Computed values

Formula	Symmetry	Case	Functional	Result
InMnGaF6	P312, no. 149	(11-20) slab, film thickness 5.4 Å	HISS	total magnetic moment per atom 0.56 μ_B/atom
NaAu3TiTe4	P-43m, no. 215	-	PET-OMAD-S (machine-learned potential)	E_f -0.35 eV/atom
YScPt4Al2	P-6m2, no. 187	Ni-for-Al substitution, site fraction 1/8	HSE	density of states within about 0.4 eV of the Fermi energy 0.419 states/eV per atom
TiNbMo2	F-43m	-	HSE	density of states within about 0.4 eV of the Fermi energy 0.930 states/eV per atom